According to DFT-HSE06, orthorhombic Dy2Se2S (Immm) (remark: 4f levels left out) has a calculated least direct gap of 2.29 eV and a calculated band gap with spin-orbit coupling of 1.66 eV.